DFT results

- MoW₂Ta₂ (R-3m), (10-11) facet, t_film = 11.3 Å: OFR2 theoretical energy gap 0.00 eV
- Al₈Au (I4/mmm): hybrid DFT (HSE06) theoretical energy gap 0.00 eV